First-principles data

- bare TiN(100), reaction Y(MeCp)3 → C18H20Y* + H* (by C-H scission, on the surface's metal atoms; Y(MeCp)3 = tris(methylcyclopentadienyl)yttrium) at a full inhibitor layer of aniline (bound by aniline → C6H6N* + ½ H2; 4.5 per nm²), 1.78 nm² cell, gas at 10 Pa: transition-state theory on optB88-vdW//r2SCAN+rVV10 (remark: not checked against measurements; a higher saddle may lie on the way; a product has no bond to the surface, and might desorb; from a constrained structure, not a true saddle; other bonds change too; with estimated vibrations) log10 of the reverse rate constant in s⁻¹ at 250 °C -2.1
- Cu (100), bare, reaction Hf(NMe2)4 → C8H23HfN4* + H* (by C-H scission; Hf(NMe2)4 = tetrakis(dimethylamido)hafnium) at a full inhibitor layer of aniline (bound by aniline → C6H6N* + ½ H2; 3.9 per nm²), less one molecule per cell,, surface cell area 1.01 nm², p = 10 Pa: transition-state theory on r2SCAN+rVV10 (remark: not checked against measurements; a product has no bond to the surface, and might desorb; from a constrained structure, not a true saddle; the inhibitors move aside, over an unknown barrier; with estimated vibrations) log10 of the reverse rate constant in s⁻¹ at 250 °C 11.5
- bare (001) face of TiSi2 in the C54 structure (Strukturbericht notation), reaction C6H6N* + H2 → aniline + H* at a full inhibitor layer of aniline (bound by aniline → C6H6N* + H*; 4.5 per nm²), surface cell area 1.57 nm², p = 10 Pa: transition-state theory on r2SCAN+rVV10 (remark: this method missed its lab check on layers' densities and losses; other bonds change too; the slab has a lower form) log10 of the reverse rate constant in s⁻¹ at 250 °C 3.2, Ea,des of the gaseous product at 250 °C (Arrhenius) 1.62 eV, log10 A (s⁻¹) for desorption of the gaseous product at 250 °C 18.1, log10(k_des/s⁻¹) of the gaseous product at 250 °C 2.5
- 2×1 reconstruction of Si(100) with one NH2 and one H coadsorbed on each dimer and NH2 at the same end of every dimer in a row, reaction Si-H* + MoCl5 → Si-Cl* + MoHCl4 at a full inhibitor layer of butanethiol (bound by BuSH + NH2* → C4H9S* + NH3; 3.4 per nm²), surface cell area 1.18 nm², p = 10 Pa: transition-state theory on HSE06-D3(BJ)//r2SCAN+rVV10 (remark: not checked against measurements; from a constrained structure, not a true saddle; the true top may be higher; with estimated vibrations) log10 of the reverse rate constant in s⁻¹ at 400 °C 7.3, lg of the reactive collision probability at the surface at 400 °C -5.1
- bare W(110), reaction C8H17S* → C8H17* + S* at a full inhibitor layer of 1-octanethiol (bound by OctSH → C8H17S* + ½ H2; 6.1 per nm²), 1.48 nm² cell: transition-state theory on rev-vdW-DF2//r2SCAN+rVV10 (remark: r2SCAN+rVV10 missed its lab check on layers' densities and losses; the products may lie far above their lowest places; with estimated vibrations) log10 of the reverse rate constant in s⁻¹ at 250 °C 9.5
- Ru (0001), bare, reaction TiBr4 → TiBr3* + Br* at a full inhibitor layer of (dimethylamino)trimethylsilane (bound by SiMe3(NMe2) → SiC5H14N* + ½ H2; 1.9 per nm²), surface cell area 1.57 nm², p = 10 Pa: transition-state theory on optB88-vdW//r2SCAN+rVV10 (remark: not checked against measurements; from a constrained structure, not a true saddle; the inhibitors move aside, over an unknown barrier; the top may be a constrained point on the way into the layer; with estimated vibrations) log10 of the reverse rate constant in s⁻¹ at 400 °C -1.0
- OH/H2O-terminated GaN(0001), with OH on 3/4 and H2O on 1/4 of the topmost Ga atoms, reaction O-H* + MoCl5 → O-MoCl4* + HCl, surface cell area 1.05 nm², p = 10 Pa: transition-state theory on ωB97M-V//r2SCAN+rVV10 (remark: r2SCAN+rVV10 missed its lab check on sticking probabilities; a higher saddle may lie on the way; a lower, reacted state exists; other bonds change too; the polar slab has an unscreened field; the slab has a lower form) log10 of the reverse rate constant in s⁻¹ at 250 °C 4.5
- Mo (110), bare, reaction MoCl5 → MoCl4* + Cl* at a full inhibitor layer of butyltrihydroxysilane (bound by Si(nBu)(OH)3 → SiC4H11O3* + ½ H2; 5.2 per nm²), less one molecule per cell,, surface cell area 1.54 nm², p = 10 Pa: transition-state theory on r2SCAN+rVV10 (remark: not checked against measurements; each molecule is taken to wait as the bound ion; from a constrained structure, not a true saddle; the reference layer relaxed to a lower form; the top is only an upper limit; the top may be a constrained point on the way into the layer; with estimated vibrations) log10 of the reverse rate constant in s⁻¹ at 400 °C 4.3